Simulation summary

Compound, System, Functional, Remark, Result
amorphous HfO2 with 6.7 OH per nm², "reaction [C4H10O3Si]H* + Hf(NMe2)4 → [C4H10O3Si]Hf(NMe2)3* + HNMe2 (Hf(NMe2)4 = tetrakis(dimethylamido)hafnium) at a full inhibitor layer of butyltrihydroxysilane (bound by Si(nBu)(OH)3 + OH* → SiC4H11O3* + H2O; 4.2 per nm²), 1.19 nm² cell", rev-vdW-DF2//r2SCAN+rVV10, not checked against measurements; one patch of a glass that a learned potential made; the reference layer relaxed to a lower form, transition-state energy (relative to the separated reactants) -0.29 eV; activation barrier (from the adsorbed state) 0.38 eV; reaction energy (from the separated reactants to the adsorbed products) -0.87 eV; reaction energy (from the separated reactants to the separated products) -0.68 eV
a-SiO2 (4.1 OH/nm²), "reaction O-H* + SiHCl3 → O-SiHCl2* + HCl, 1.45 nm² surface unit cell", HSE06-D3(BJ)//r2SCAN+rVV10, r2SCAN+rVV10 missed its lab check on barriers; a lower path may exist; one patch of a glass that a learned potential made; the reference surface relaxed to a lower form; the slab has a lower form, transition-state energy (relative to the separated reactants) 0.19 eV
bare (0001) face of ruthenium, "reaction Si(OH)(OtBu)3 → Si(OH)(OtBu)2* + OtBu* (Si(OH)(OtBu)3 = tris(tert-butoxy)(hydroxy)silane) at a full inhibitor layer of butanethiol (bound by BuSH → C4H9S* + ½ H2; 5.7 per nm²), 1.57 nm² surface unit cell", optB88-vdW//r2SCAN+rVV10, "not checked against measurements; a surface atom is drawn up, over an unknown barrier; from a constrained structure, not a true saddle", "transition-state energy (relative to the separated reactants) 6.23 eV; activation barrier (from the adsorbed state) 7.20 eV; shift of the transition-state energy by the inhibitor (inhibited less uninhibited surface, each at its best site) 7.23 eV"
clean (100) surface of TiN, "reaction [C5H7O2]* + Mo(CO)6 → [C5H7O2]Mo(CO)5* + CO at a full inhibitor layer of acetylacetone (enol) (bound by Hacac → C5H7O2* + ½ H2; 3.4 per nm²), 1.78 nm² surface unit cell", rev-vdW-DF2//r2SCAN+rVV10, "not checked against measurements; from a constrained structure, not a true saddle", transition-state energy (relative to the separated reactants) 4.01 eV
bare (111) face of copper, "reaction Ru(tmm)(CO)3 → Ru(tmm)(CO)2* + CO* (Ru(tmm)(CO)3 = tricarbonyl(trimethylenemethane)ruthenium) at a full inhibitor layer of HCOOH (bound by HCOOH → CHO2* + ½ H2; 6.7 per nm²), 1.48 nm² surface unit cell", r2SCAN+rVV10, "not checked against measurements; a lower path may exist; from a constrained structure, not a true saddle; the inhibitors move aside, over an unknown barrier", "transition-state energy (relative to the separated reactants) 1.15 eV; activation barrier (from the adsorbed state) 1.71 eV; shift of the transition-state energy by the inhibitor (inhibited less uninhibited surface, each at its best site) 1.78 eV"
bare (110) face of tungsten, "reaction W(CO)6 → W(CO)5* + CO* at a full inhibitor layer of aniline (bound by aniline → C6H6N* + ½ H2; 2.7 per nm²), less one molecule per cell,, 1.48 nm² surface unit cell", rev-vdW-DF2//r2SCAN+rVV10, "not checked against measurements; from a constrained structure, not a true saddle; the top may be a constrained point on the way into the layer", "transition-state energy (relative to the separated reactants) -0.42 eV; shift of the transition-state energy by the inhibitor (inhibited less uninhibited surface, each at its best site) 4.20 eV"